Calculated properties

nickel monosilicide (111) contact on strontium indate (100), fit 2 by r2SCAN+rVV10 with HSE06 band edges (remark: this method failed a lab check: a barrier's change between two metals on one substrate) → n-type barrier height 0.150 eV, p-type barrier height 3.34 eV
lanthanum monogermanide on a silicon (001) substrate by r2SCAN with HSE06 band edges → n-type barrier height 0.254 eV, p-type barrier height 0.865 eV
rhombohedral molybdenum disulfide (0001) covered by ruthenium dioxide (100) by r2SCAN+rVV10 (remark: this method failed a lab check: work of separation) → ideal work of separation (W_sep) 0.304 J m-2
F-43m GaN(111)A on P63/mmc Al5C3N(0001) by r2SCAN+rVV10 → ideal work of separation (W_sep) 2.70 J m-2, minimum atom–atom distance between film and substrate 2.02 Å, interface dipole potential -0.0139 eV